DFT results

formula, system, method, remark, result
the aqueous oxidation of the Ge-Ge bond of GeH2(OH)-GeH3 (a cluster model of germanium) by H2O2, "3 further explicit waters, etchant at 1 mol/L, multistep oxidation", r2SCAN-D4/SMD//B3LYP-D4, "this method missed its lab check; in ωB97M-V/SMD it lies below a neighboring minimum, so is no barrier from that side", "ΔG_TS1 vs. isolated reactants (Ge–O bond making plus 2 H transfers, T = 25 °C) 74.0 kJ mol⁻¹"
"reaction TaO(OH)₂-OTaO(OH)₂ + HO₂⁻ (aq, Ta-O cleavage, anion O-O bond kept, Ta₂O₅ cluster model)", "explicit solvation by 3 further H2O, 1 mol dm⁻³ etchant, mechanism in which the metal first coordinates the new ligand", ωB97M-V/C-PCM//B3LYP-D4, "this method missed its lab check; in ωB97M-V/SMD it lies below a neighboring minimum, so is no barrier from that side; includes the metal's uptake of water; the metal may hold too few waters; forms with a further bridge, which can be much lower, were left out", "ΔG‡(TS1) vs. separated reactants (Ta–O formation, 25 °C) -138.7 kJ mol⁻¹; Gibbs energy ΔG of transition state 2 (transfer of hydrogen) relative to the infinitely separated reactants at 25 °C -167.7 kJ mol⁻¹"
the aqueous cleavage of the Si-O bond of Si(OH)3-OSiH3 (a cluster model of SiO2) by water, "3 further explicit waters, in pure water, associative path", DLPNO-CCSD(T)/CBS//B3LYP-D4 plus ωB97M-V/SMD solvation, "this method missed its lab check; in ωB97M-V/SMD it lies below a neighboring minimum, so is no barrier from that side", "ΔG‡(TS1) vs. separated reactants (Si–O formation, 25 °C) 60.3 kJ mol⁻¹; ΔG(TS2, 2 H transfers) vs. separated reactants at 25 °C 94.5 kJ mol⁻¹; ΔG(separated reactants → H-transfer TS3) at 25 °C 87.4 kJ mol⁻¹"
the aqueous cleavage of the Si-Ge bond of Si(GeH3)(OH)2-GeH3 (a cluster model of SiGe) by water (helped by NH3), "3 further explicit waters, etchant at 1 mol/L, associative path", LC-ωPBE-D3(BJ)/SMD//B3LYP-D4, "this method missed its lab check; in ωB97M-V/SMD it lies below a neighboring minimum, so is no barrier from that side", "ΔG‡(TS1) vs. separated reactants (Si–O formation, 25 °C) 57.4 kJ mol⁻¹; ΔG(TS2, Si–Ge cleavage + H transfer) vs. separated reactants at 25 °C 53.7 kJ mol⁻¹"
the aqueous cleavage of the Ge-O bond of Ge(OH)3-OGe(OH)3 (a cluster model of GeO2) by H2O2 (keeping its O-O bond), "3 further explicit waters, etchant at 1 mol/L, associative path", r2SCAN-D4/SMD//B3LYP-D4, "this method missed its lab check; in ωB97M-V/SMD it lies below a neighboring minimum, so is no barrier from that side", ΔG at 25 °C from the separated reactants to the first transition state (Ge–O bond formation with hydrogen transfer) 21.2 kJ mol⁻¹; Gibbs energy ΔG of transition state 2 (transfer of hydrogen) relative to the infinitely separated reactants at 25 °C 26.9 kJ mol⁻¹
the aqueous cleavage of the Si-N bond of Si(OH)3-NHSi(CH3)3 (a cluster model of SiCN) by acid hydrolysis with H3O⁺, "3 further explicit waters, etchant at 1 mol/L, associative path", LC-ωPBE-D3(BJ)/SMD//B3LYP-D4, this method missed its lab check; the vibrations don't confirm a saddle, "ΔG‡(TS1) vs. separated reactants (Si–O formation, 25 °C) 26.8 kJ mol⁻¹"
"aqueous SiF₃-OSiH₃ + F⁻ reaction (Si–O cleavage, SiO₂ cluster model)", "associative attack at 1 molar etchant, with 3 more water molecules included explicitly", LC-ωPBE-D3(BJ)/SMD//B3LYP-D4, "this method missed its lab check; no saddle was found, so a constrained structure stands in for it; in ωB97M-V/SMD it lies below a neighboring minimum, so is no barrier from that side", "ΔG‡(TS1) vs. separated reactants (Si–F formation, 25 °C) 31.2 kJ mol⁻¹"
the aqueous cleavage of the B-O bond of [BF2(OH)-OH]⁻ by HF, "3 further explicit waters, etchant at 1 mol/L, dissociative path", LC-ωPBE-D3(BJ)/SMD//B3LYP-D4, "this method missed its lab check; no saddle was found, so a constrained structure stands in for it", "Gibbs energy of the first transition state relative to the separated reactants (B-O breaks, 25 °C) 62.0 kJ/mol; Gibbs energy at 25 °C of the second transition state, where the boron–fluorine bond forms, referenced to infinitely separated reactants 69.3 kJ mol⁻¹"
oxidative attack of peracetic acid on the Ge–Si bond of Ge(OH)₂F–SiH₃ (a cluster mimicking SiGe) in aqueous medium, "reactants plus 3 explicit H2O, etchant conc. 1 M, multistep oxidative route", ωB97M-V/SMD//B3LYP-D4, "this method missed its lab check; in ωB97M-V/SMD it lies below a neighboring minimum, so is no barrier from that side", ΔG at 25 °C from the separated reactants to the first transition state (Ge–O bond formation with hydrogen transfer) 36.4 kJ mol⁻¹
F⁻-mediated Ge–Ge scission of GeH(GeH₃)(SiH₃)-GeH₃ (a cluster representing SiGe) in aqueous medium, "with 3 extra water molecules treated explicitly, 1 mol L⁻¹ etchant, direct pathway involving no adduct", PBE0-D3(BJ)/SMD//B3LYP-D4, "this method missed its lab check; no saddle was found, so a constrained structure stands in for it", "free energy of TS1 (forming Ge-F, breaking Ge-Ge) relative to isolated reactants at 25 °C 156.3 kJ mol⁻¹"
HF₂⁻ attack on a GeCl₃-OGeH₃ cluster representing GeO₂ with Ge–O bond rupture in aqueous medium, "associative attack at 1 molar etchant, with 3 more water molecules included explicitly", PBE0-D3(BJ)/SMD//B3LYP-D4, "this method missed its lab check; no saddle was found, so a constrained structure stands in for it", "ΔG‡(TS1) vs. separated reactants (Ge–F formation, 25 °C) 43.5 kJ mol⁻¹"
cleavage of the Ge–Ge bond in the Ge cluster model GeH₂(GeH₃)-GeH₃ by aqueous OH⁻, "with 3 extra water molecules treated explicitly, 1 mol L⁻¹ etchant, direct pathway involving no adduct", LC-ωPBE-D3(BJ)/SMD//B3LYP-D4, this method missed its lab check; the vibrations don't confirm a saddle, "free energy of the first transition state (Ge–O bond formation, Ge–Ge bond breaking and hydrogen transfer) with respect to the isolated reactants at 25 °C 104.8 kJ mol⁻¹"
the aqueous cleavage of the Si-N bond of SiF2-NH in the ring SiF2NH(SiH2NH)2 (a cluster model of silicon nitride) by HF with H3O⁺, "3 further explicit waters, etchant at 1 mol/L, its parts already together, associative path", ωB97M-V/C-PCM//B3LYP-D4, "this method missed its lab check; in ωB97M-V/SMD it lies below a neighboring minimum, so is no barrier from that side", ΔG at 25 °C from the separated reactants to the first transition state (Si–F bond formation with hydrogen transfer) 21.2 kJ mol⁻¹
oxidative attack of peracetic acid on the Si–Ge bond of Si(GeH₃)₂F–GeH₃ (a cluster mimicking SiGe) in aqueous medium, "reactants plus 3 explicit H2O, etchant conc. 1 M, multistep oxidative route", r2SCAN-D4/SMD//B3LYP-D4, "this method missed its lab check; in ωB97M-V/SMD it lies below a neighboring minimum, so is no barrier from that side", ΔG at 25 °C from the separated reactants to the first transition state (Si–O bond formation with hydrogen transfer) 38.8 kJ mol⁻¹
aqueous cleavage of the Si-P bond of SiH2(OH)-PH2 (a cluster model of phosphorus-doped silicon) by HF2⁻, "associative attack at 1 molar etchant, with 3 more water molecules included explicitly", r2SCAN-D4/SMD//B3LYP-D4, "this method missed its lab check; no saddle was found, so a constrained structure stands in for it", "ΔG‡(TS1) vs. separated reactants (Si–F formation, 25 °C) 43.3 kJ mol⁻¹"
silicon nitride wet-etch step in which H2O cleaves the Si-N bond of the model cluster Si(OH)₃-N(SiH₃)₂ in aqueous solution, "neat H₂O, associative path, 3 added explicit H₂O", ωB97M-V/C-PCM//B3LYP-D4, "this method missed its lab check; in ωB97M-V/SMD it lies below a neighboring minimum, so is no barrier from that side", "ΔG_TS1 vs. isolated reactants (Si–O bond making plus 2 H transfers, T = 25 °C) 101.9 kJ mol⁻¹"